Calculated properties

Within r2SCAN ΔSCF on r2SCAN+rVV10 geometries, a surface Ru atom (bonded to 3 H and 9 Ru, and to N of the adsorbate; 0.3 Å above the adsorbate-free surface's top heavy atom) beside intact adsorbed NO on Ru(0001) fully covered with fcc-site H (coverage 0.99 per nm²) (remark: a bond of the surface opens) is found to have a BE(Ru 3d5/2) relative to the Fermi edge with single-line experimental calibration of 280.06 eV, a ΔEB(Ru 3d5/2) relative to the substrate line of 0.07 eV, an initial-state component of the Ru 3d5/2 binding energy shift with respect to the substrate line of -0.07 eV and a Ru 3d5/2 core-level shift from the substrate line (final-state part only) of 0.14 eV.